Computed values

diamond (C), Li at a substitutional site, net magnetization 2 μB (q = +1), 3 μB (q = 0)
functional: DD-r2SCAN
remark: the spin is unsure; such values missed their lab check
photoluminescence linewidth at 0 K for recombination of a conduction-band electron with the defect in charge state +1: 0.20 eV
emission FWHM at 0 K for hole capture in charge state 0: 0.16 eV

GaN, substitutional Be on the Ga site neighboring substitutional Ca on the Ga site, net magnetization 1 μB (q = -1), 0 μB (q = -2)
functional: HSE
remark: the pair isn't bound at some charges; such values missed their lab check
photoluminescence linewidth at 0 K for recombination of a conduction-band electron with the defect in charge state -1: 0.44 eV
emission FWHM at 0 K for hole capture in charge state -2: 0.39 eV

β-Ga2O3 (C2/m), Li on Ga's site next to a vacancy of O, on the Ga site with 4 O neighbours at a mean 1.84 Å and the O site with 3 Ga neighbours at a mean 1.91 Å, net spin 1 μB at charge +1 and 0 μB at charge 0
functional: DD-r2SCAN
remark: such values missed their lab check
photoluminescence linewidth at 0 K for recombination of a conduction-band electron with the defect in charge state +1: 0.62 eV

α-quartz SiO2, substitutional N on the O site neighboring interstitial H, net magnetization 1 μB (q = +1), 0 μB (q = 0)
functional: HISS
remark: such values missed their lab check
photoluminescence linewidth at 0 K for recombination of a conduction-band electron with the defect in charge state +1: 0.74 eV